Calculated properties

Crystal & Symmetry & Method & T$_c$ (μ* = 0.10, no 4f moments) [K] & T$_c$ (μ* = 0.16, no 4f moments) [K] \\
\hline
PrB$_2$C$_2$ & P4/mbm, No. 127 & DFT-r2SCAN & 2.1 & 0.38 \\
SmIrIn$_2$ & Cmcm, No. 63 & DFT-r2SCAN & 1.1 & 0.31 \\
TmTl3 & Pm-3m & DFT-r2SCAN & 2.1 & 1.0 \\
DyAg₂In & Fm3̄m & DFT-r2SCAN & 0.29 & 0.00 \\
Nd3Pt2 & R-3 & DFT-r2SCAN & 3.7 & 2.1 \\
TmPtIn & P$\bar{6}$2m, No. 189 & DFT-r2SCAN & 1.5 & 0.48 \\
HoCuSb2 & P4/nmm & DFT-r2SCAN & 0.48 & 0.00 \\
TbAl$_2$Si$_2$ & P$\bar{3}$m1, No. 164 & DFT-r2SCAN & 0.00 & 0.00 \\
AuCu3-type PrSn$_3$ & - & DFT-r2SCAN & 8.4 & 6.3 \\
DyPd₂Si₂ & I4/mmm & DFT-r2SCAN & 0.59 & 0.00 \\
HoPd₂Ge₂ & I4/mmm & DFT-r2SCAN & 1.8 & 0.66 \\
HoCd$_3$ & Cmcm, No. 63 & DFT-r2SCAN & 0.16 & 0.00 \\
TbPdSn & Pnma, No. 62 & DFT-r2SCAN & 0.93 & 0.23 \\
PrRh3C & Pm-3m & DFT-r2SCAN & 0.00 & 0.00 \\
NdTl3 & Pm-3m & DFT-r2SCAN & 1.6 & 0.63 \\
NdMgPt & P$\bar{6}$2m, No. 189 & DFT-r2SCAN & 4.7 & 2.6 \\
dysprosium nickel borocarbide (DyNi₂B₂C) & I4/mmm & DFT-r2SCAN & 9.2 & 4.8 \\
NdNiGa & Pnma, No. 62 & DFT-r2SCAN & 1.8 & 0.58 \\
ErNi₄B & P6/mmm & DFT-r2SCAN & 0.00 & 0.00 \\
Tb$_2$Au$_2$In & P4/mbm, No. 127 & DFT-r2SCAN & 1.5 & 0.62 \\
PrOs$_2$Si$_2$ & I4/mmm, No. 139 & DFT-r2SCAN & 0.00 & 0.00 \\
Nd$_5$Sb$_3$ & P6$_3$/mcm, No. 193 & DFT-r2SCAN & 0.75 & 0.14 \\
PrRh₃B₂ & P6/mmm & DFT-r2SCAN & 8.2 & 5.0 \\
Ho2OsGe2 & C2/m & DFT-r2SCAN & 1.7 & 0.56 \\